DFT results

rhombohedral Ga2Ru3V3 [No. 160]; PET-MAD-S 1.6 (machine-learned potential); incompressibility 209 GPa
Ca2Pd2Ag [C2/c]; MACE-MPA-0 (machine-learned potential); incompressibility 53 GPa
tetragonal FeMo4Hf5 [No. 123]; SevenNet-l3i5 (machine-learned potential); incompressibility 174 GPa
tetragonal Pt4FePd3 [No. 123]; PET-OMat-S (machine-learned potential); incompressibility 185 GPa
Hf2Fe2RhPdAl2 [P-4m2]; PET-OMat-S (machine-learned potential); incompressibility 175 GPa
trigonal Ta2CSeTe [No. 156]; rev-vdW-DF2; incompressibility 66 GPa
trigonal Ti2Al2BaO8 [No. 147]; SevenNet-l3i5 (machine-learned potential); incompressibility 67 GPa
orthorhombic In2AlN2P [No. 44]; SevenNet-l3i5 (machine-learned potential); incompressibility 101 GPa
orthorhombic NiFe7 [No. 47]; PET-OMat-S (machine-learned potential); incompressibility 141 GPa
monoclinic CdAuKTe2 [No. 13]; r2SCAN meta-GGA; incompressibility 17 GPa
Sc2FeAl4Ga2 [I4/mmm]; HSEsol; incompressibility 100 GPa
trigonal TiNa2N2 [No. 164]; DFT (PBEsol); incompressibility 45 GPa
cubic PbFeBa2O6 [No. 225]; DFT (PBEsol) (remark: not the ground state); incompressibility 135 GPa
Ta3Co2Cu3 [P-62m]; MACE-MPA-0 (machine-learned potential); incompressibility 165 GPa
tetragonal Pd2RhFe [No. 123]; r2SCAN meta-GGA; incompressibility 202 GPa
orthorhombic palladium monosilicide, P = 3 GPa; PET-MAD-S 1.6 (machine-learned potential); incompressibility 161 GPa
hexagonal GaNi2Y [No. 194]; PET-OMat-S (machine-learned potential); incompressibility 97 GPa
orthorhombic AlIn4P2Sb3 [No. 44]; DFT (PBEsol); incompressibility 53 GPa
orthorhombic gallium antimonate (GaSbO4) [No. 30]; PET-OMat-S (machine-learned potential); incompressibility 178 GPa
rhombohedral AlCdSbSe [No. 160]; DFT (PBEsol); incompressibility 52 GPa
trigonal ZnSr2O3 [No. 164], with the lattice vectors of Ca2ZnO3; DFT-LDA; incompressibility 239 GPa
orthorhombic Ga5N2P2As [No. 44]; MACE-MPA-0 (machine-learned potential); incompressibility 88 GPa
Ti4NiAl5 [P4/mmm]; DFT (PBEsol); incompressibility 127 GPa
rhombohedral TmCsO2 [No. 166]; MACE-MPA-0 (machine-learned potential); incompressibility 81 GPa
cubic Al6Zr [No. 225]; DFT-LDA; incompressibility 92 GPa
B2 RuTi; r2SCAN meta-GGA (remark: doubtful); incompressibility 230 GPa
PbZn5S4Te2 [R3]; SevenNet-l3i5 (machine-learned potential); incompressibility 49 GPa
tetragonal CdHg2STe2 [No. 119]; Stillinger-Weber (force field); incompressibility 49 GPa
cubic Ru11Si5 [No. 221]; r2SCAN meta-GGA (remark: doubtful: the cell is unstable against strain in DFT); incompressibility 275 GPa
cubic AlBaO3 [No. 221]; MACE-MPA-0 (machine-learned potential); incompressibility 144 GPa
orthorhombic SnCdAg2Se3Te [No. 40]; PET-OMat-S (machine-learned potential); incompressibility 40 GPa
orthorhombic NiIr6Co2 [No. 69]; PET-OMat-S (machine-learned potential); incompressibility 268 GPa